gaseous InF3(C2H4), name: (ethylene)trifluoroindium; binary-encounter-Bethe (BEB) theory on G0W0 levels//ωB97X-D3(BJ) (remark: not checked against measurements); total cross section for ionization by electron impact at 15 eV 0.427 Å²; total cross section for ionization by electron impact at 20 eV 2.55 Å²; total cross section for ionization by electron impact at 30 eV 6.30 Å²; total cross section for ionization by electron impact at 50 eV 10.4 Å²; total cross section for ionization by electron impact at 70 eV 11.9 Å²; total cross section for ionization by electron impact at 100 eV 12.4 Å²
gaseous [InF3]2, name: indium trifluoride dimer; binary-encounter-Bethe (BEB) theory on G0W0 levels//ωB97X-D3(BJ) (remark: not checked against measurements); total cross section for ionization by electron impact at 15 eV 0.0699 Å²; total cross section for ionization by electron impact at 20 eV 2.07 Å²; total cross section for ionization by electron impact at 30 eV 5.96 Å²; total cross section for ionization by electron impact at 50 eV 10.8 Å²; total cross section for ionization by electron impact at 70 eV 13.0 Å²; total cross section for ionization by electron impact at 100 eV 14.1 Å²